| Crystal | Symmetry | Case | Method | Volume [Å³/atom] |
|---|---|---|---|---|
| triclinic HfTi$_5$N$_6$ | P-1, #2 | biaxially strained by -1.2% in the (100) plane | GFN1-xTB (tight binding) | 9.2 |
| Ti5CN4 | R-3m | - | RPBE | 9.9 |